Simulation summary

Calculations on the Σ3 (441)/(225)[1-10] asymmetric tilt grain boundary in fcc Ir with DFT (r2SCAN) yield a nearest-neighbour Ir–Ir spacing (minimum) of 2.61 angstrom.